Calculated properties

Q: What does r2SCAN+rVV10 give for an O atom (bonded to O, and to Hf of the surface) of intact adsorbed O3 on hydroxylated monoclinic HfO₂ (1̄11) facet with 2.3 terminal OH and 2.3 μ-OH groups per nm² (adsorbate coverage of 0.76 per nm²)?
A: The internuclear distance of the oxygen-oxygen bond is 1.31 Å, the O–Hf(surf) bond length is 2.32 Å and the perpendicular height above the outermost heavy atom of the adsorbate-free substrate is 0.7 Å.

Q: What does r2SCAN+rVV10 give for an O atom (bonded to 2 O) of gaseous ozone (O3) (isolated, in vacuum)?
A: The internuclear distance of the oxygen-oxygen bond is 1.26 Å.

Q: What does r2SCAN+rVV10 give for an O atom (in C2H6InO3; bonded to O and In; accepting an H bond from O) of the adsorbed product of the step O-InMe2* + O3 → O-InMe(OOOMe)* (earlier: InMe3 binds at O-H and loses Me as CH4) on α-cristobalite SiO₂(101) surface with 4.9 single silanol groups per nm² (adsorbate coverage of 0.61 per nm²) (remark: the product may have lower forms)?
A: The internuclear distance of the oxygen-oxygen bond is 1.43 Å, the d(O–In) is 2.11 Å, the r(H···A) as hydrogen-bond acceptor from O–H is 1.60 Å and the perpendicular height above the outermost heavy atom of the adsorbate-free substrate is 1.5 Å.

Task: estimate the PBEsol at r2SCAN's lattice result for interstitial O (Oᵢ) in HfO₄Zr in Pc (polar o-phase, alternating Hf/Zr (001) layers, q = 0, 3-coordinate O site, defect point group C1) (remark: the structure may be metastable in r2SCAN).
Answer: O–O bond length at the defect 1.447 Å

Task: estimate the r2SCAN+rVV10 result for a surface O atom (bonded to O and 3 Zr; 2.7 Å below the adsorbate-free surface's top heavy atom) beside reacted XeF2 (split into Xe (with no bond to the surface) and 2 × F (on Zr)) on hydroxylated monoclinic ZrO2(-111), with 4.5 bridging OH per nm² (coverage 0.75 per nm²) (remark: other products may be lower).
Answer: internuclear distance of the oxygen-oxygen bond 1.46 Å, shortest O–Zr bond 2.26 Å and maximum O–Zr bond length 2.36 Å

Q: What does HSE06 at r2SCAN's lattice give for W on In's site next to interstitial O in InGaZnO4 in P2/m (Ga and Zn ordered in rows, charge +3, C1 symmetry) (remark: further local modes may be missing)?
A: The O–O bond length at the defect is 1.403 Å.

Task: estimate the RPBE at r2SCAN's lattice result for the complex formed by interstitial O and interstitial O (Oᵢ–Oᵢ) in beta-Ga₂O₃ in C2/m (defect with inversion symmetry only, q = -2).
Answer: O–O bond length at the defect 1.432 Å